Computed values

rSCAN run on Ga3Pt2 in P-3m1 finished: density of states within about 0.2 eV of the Fermi level = 0.231 states/eV per atom
hybrid DFT (HSE06) run on Zr2VB4 in Immm, +2.4% biaxial strain parallel to (001) finished: density of states within about 0.2 eV of the Fermi level = 0.352 states/eV per atom, energy relative to the unstrained cell = 13.20 meV/atom, mean in-plane stress, positive in tension = 8.096 GPa
DFT-PBEsol run on V3Cr in P4/mmm, lattice parameters set to Ta3Cr values finished: density of states within about 0.2 eV of the Fermi level = 1.843 states/eV per atom, mean Fermi velocity = 2.752 10⁵ m/s, spin polarisation near the Fermi level = -8.52 %, largest spin moment on one atom = 0.969 μB
hybrid DFT (HSE06) run on Rh2ZnGe in Fm-3m finished: density of states within about 0.2 eV of the Fermi level = 0.279 states/eV per atom, mean Fermi velocity = 6.053 10⁵ m/s
HSE12 run on MgScHf in P3m1 finished: density of states within about 0.2 eV of the Fermi level = 0.477 states/eV per atom, mean Fermi velocity = 2.966 10⁵ m/s, shear modulus (Hill average) = 45.55 GPa, Young's modulus (Hill average) = 110.2 GPa, elastic constant C11 = 141.6 GPa, elastic constant C12 = 40.18 GPa
DFT (r2SCAN) run on Na2NiZnO4 in P2/m, -2.4% uniaxial strain parallel to [100] finished: density of states within about 0.2 eV of the Fermi level = 0.294 states/eV per atom, energy relative to the unstrained cell = 3.894 meV/atom, uniaxial stress, positive in tension = -5.141 GPa
SG4 run on Au2SnSTe2 in P3m1 finished: density of states within about 0.2 eV of the Fermi level = 0.505 states/eV per atom
DFT (LDA) run on Ni6AgSb in P-6m2 finished: density of states within about 0.2 eV of the Fermi level = 1.423 states/eV per atom, largest spin moment on one atom = 0.005 μB
HISS run on δ′-niobium nitride, +1.5% uniaxial strain parallel to [1-100] finished: density of states within about 0.2 eV of the Fermi level = 0.114 states/eV per atom, energy relative to the unstrained cell = 4.436 meV/atom, uniaxial stress, positive in tension = 9.107 GPa
hybrid DFT (HSE06) run on CaIrSn in P4/nmm, P = 6 GPa finished: density of states within about 0.2 eV of the Fermi level = 0.360 states/eV per atom
WC run on Sc2AsTe in P6_3/mmc, -3% (0001) biaxial strain, out-of-plane dimension fixed finished: density of states within about 0.2 eV of the Fermi level = 0.506 states/eV per atom
mBEEF run on IrPtCu2Al4 in Cmm2 finished: density of states within about 0.2 eV of the Fermi level = 0.266 states/eV per atom
hybrid DFT (HSE06) run on Zr2InN in P6_3/mmc, +1.5% uniaxial strain parallel to [0001] finished: density of states within about 0.2 eV of the Fermi level = 0.330 states/eV per atom, energy relative to the unstrained cell = 2.135 meV/atom, uniaxial stress, positive in tension = 2.573 GPa
HISS run on Zr2MoN in Immm finished: density of states within about 0.2 eV of the Fermi level = 0.539 states/eV per atom, mean Fermi velocity = 3.469 10⁵ m/s
optB88-vdW run on HfNi6Sn in P4/mmm finished: density of states within about 0.2 eV of the Fermi level = 0.379 states/eV per atom
DFT-PBEsol run on MgScTiCSn in Pmmm, +1.5% uniaxial strain along [010] finished: density of states within about 0.2 eV of the Fermi level = 0.595 states/eV per atom, energy relative to the unstrained cell = 2.107 meV/atom, uniaxial stress, positive in tension = 2.611 GPa